[HSE06 on r2SCAN geometries] amorphous In-Ga-Zn-O (In:Ga:Zn = 1:2:1), O atom (bonded to 1 In and 2 Ga at 1.85 to 2.22 Å), melt-quench model no. 2, without defects (remark: such values missed their lab check; a learned potential made the glass): quadrupole coupling C_Q of ¹⁷O = 6.55 MHz
[LAK on r2SCAN geometries] a-InGaZnO4 model prepared by cooling at 270 K/ps, O atom (bonded to 1 In and 2 Ga; 3.24 Å from the defect) at an O vacancy holding one H (charge -1; as H on metal; the missing O was bonded to 2 In, 1 Ga and 1 Zn; nearest metals Ga at 1.8 Å, Zn at 1.9 Å, In at 2.3 Å, In at 3.5 Å and In at 3.6 Å) (remark: such values missed their lab check; a learned potential made the glass; metals trap two of the electrons, and in HSE06 such forms are almost never as stable as charge +1; includes a lasting rearrangement of the glass): quadrupole coupling C_Q of ¹⁷O = 4.12 MHz
[HSE06 on r2SCAN geometries] amorphous In-Ga-Zn-O (In:Ga:Zn = 3:1:1), O atom (bonded to 2 In and 2 Zn; 2.27 Å from the defect) at interstitial H (charge +1; as a hydroxyl; nearest metals In at 2.4 Å, In at 2.5 Å, In at 2.6 Å, Ga at 3.1 Å and In at 3.1 Å) (remark: such values missed their lab check; a learned potential made the glass): quadrupole coupling C_Q of ¹⁷O = -3.39 MHz
[r²SCAN] amorphous In-Ga-Zn-O (In:Ga:Zn = 4:2:3), O atom (bonded to 2 In and 1 Zn; 3.95 Å from the defect) at an O vacancy holding one H (charge +1; as H on metal; the missing O was bonded to 1 In, 1 Ga and 2 Zn; nearest metals Ga at 1.7 Å, Zn at 2.1 Å, In at 2.5 Å, Zn at 2.8 Å and Zn at 3.5 Å) (remark: such values missed their lab check; a learned potential made the glass): quadrupole coupling C_Q of ¹⁷O = 5.37 MHz, field-gradient asymmetry η = 0.61
[HSE06 on r2SCAN geometries] amorphous In-Ga-Zn-O (In:Ga:Zn = 3:1:2), O atom (bonded to 1 In and 3 Zn at 1.92 to 2.14 Å), melt-quench model no. 3, without defects (remark: such values missed their lab check; a learned potential made the glass): quadrupole coupling C_Q of ¹⁷O = 1.95 MHz
[r²SCAN] amorphous In-Ga-Zn oxide (In:Ga:Zn = 1:1:2), O atom (bonded to 1 In, 1 Ga and 1 Zn; 2.82 Å from the defect) at an O vacancy holding two H (charge 0; as two H on metals; the missing O was bonded to 2 In and 2 Zn; nearest metals Zn at 1.8 Å, In at 2.2 Å, In at 2.4 Å, Zn at 3.0 Å and Ga at 3.4 Å) (remark: such values missed their lab check; a learned potential made the glass): quadrupole coupling C_Q of ¹⁷O = 3.01 MHz, field-gradient asymmetry η = 0.34
[HSE06 on r2SCAN geometries] a-In-Zn-O (cation ratio In:Zn = 1:3), O atom (bonded to 2 In and 2 Zn; 3.01 Å from the defect) at an O vacancy (charge 0; the missing O was bonded to 2 In and 2 Zn; nearest metals In at 1.4 Å, Zn at 2.1 Å, In at 2.7 Å, Zn at 3.2 Å and Zn at 3.3 Å) (remark: such values missed their lab check; a learned potential made the glass; includes a lasting rearrangement of the glass): quadrupole coupling C_Q of ¹⁷O = 3.86 MHz
[LAK on r2SCAN geometries] non-crystalline Ga2O3, O atom (bonded to 3 Ga; 3.05 Å from the defect) at an O vacancy (charge +2; the missing O was bonded to 3 Ga; nearest metals Ga at 1.9 Å, Ga at 2.1 Å, Ga at 2.3 Å, Ga at 3.0 Å and Ga at 3.1 Å) (remark: such values missed their lab check; a learned potential made the glass; includes a lasting rearrangement of the glass): quadrupole coupling C_Q of ¹⁷O = 5.90 MHz